Al7As3InP5 [Cm] (keeping the InGa7P5As3 lattice) was studied in DFT-PBEsol, where its hole mass (harmonic mean over directions) equals 0.288 m_e.
Within DFT-PBEsol, Pb3S2Se3Sn2 [R3m] ((001) biaxial strain, ε = -1.5%) is found to have a lattice constant c of 52.40 Å, a density of 7.392 g/cm³, a mean distance to the nearest neighbour of 2.947 Å, a shortest distance from S to its first shell of neighbours of 2.870 Å, a longest distance from S to its first shell of neighbours of 2.960 Å and a strain normal to the (001) plane of 1.596 %.